Simulation summary

Within HSE06 ΔSCF on r2SCAN+rVV10 geometries, a surface Y atom (bonded to 5 O; 1.4 Å below the adsorbate-free surface's top heavy atom) beside the adsorbed product of the step O-H* + HfCl4 → O-HfCl3* + HCl on surface-hydroxylated bixbyite-structured Y2O3(111) bearing 3.1 bridge-bonded OH per nm² (coverage 0.52 × 10¹⁴ cm⁻²) (remark: its lab check passed, but had no case like this; the product may have lower forms; less sure for a transition metal in a compound) is found to have an Y 3d5/2 CLS relative to the substrate component of 0.37 eV.